DFT-PBE gives a (100) slab of Mn2AlB2 MAB phase [Cmmm, no. 65] (5.8 Å film) a magnetic moment per atom of 0.8 μB per atom.
DFT-PBE predicts that Ag1 Cr1 P2 Se6 [C2, no. 5] has a magnetic moment per atom of 0.3 μB per atom.
optB86b-vdW gives Ag1 Co2 Cu1 [Pmm2, no. 25] a magnetic moment per atom of 0.8 μB per atom.
DFT-PBE predicts that a (100) slab of Pt1 Si3 Sm1 [I4mm, no. 107] (4.3 Å film) has a magnetic moment per atom of 1.1 μB per atom.
DFT-PBEsol gives a (110) slab of B2 Co1 Fe2 Ni1 [Fmm2, no. 42] (7.2 Å film) a magnetic moment per atom of 0.9 μB per atom.
DFT-PBEsol gives the (110) surface of Co2PdNi [Pmmm] (6.2 Å film) a magnetic moment per atom of 1.2 μB per atom.
DFT-PBE predicts that O8 Ta2 Ti1 V1 [P2/m, no. 10] has a magnetic moment per atom of 0.2 μB per atom.
DFT-PBEsol predicts that WMnCo2P2 [Pmn21] has a magnetic moment per atom of 0.5 μB per atom.
RPBE+U gives perovskite GdScO3 a magnetic moment per atom of 1.4 μB per atom.
WC predicts that a (10-10) slab of L11 NiCu (5.8 Å film) has a magnetic moment per atom of 0.2 μB per atom.
LAK gives an atomically thin sheet of Br1 Cl1 Fe1 I2 Mg1 a magnetic moment per atom of 0.7 μB per atom.
DFT-PBE predicts that CoCuAl [F-43m] has a magnetic moment per atom of 0.2 μB per atom.
vdW-DF-C09 gives a (100) slab of Ba1 Fe2 O8 P2 [P-1, no. 2] (4.0 Å film) a magnetic moment per atom of 0.6 μB per atom.
DFT-PBE gives a (001) slab of Al1 Cr1 Mn1 Sb1 [P21, no. 4] (9.9 Å film) a magnetic moment per atom of 1.2 μB per atom.
optB86b-vdW gives a (0001) slab of Fe4 Mn3 [R-3m, no. 166] (5.6 Å film) (remark: doubtful) a magnetic moment per atom of 0.4 μB per atom.
rSCAN predicts that Cl6 Cs1 Ni2 Rb1 [P-6m2, no. 187] has a magnetic moment per atom of 0.4 μB per atom.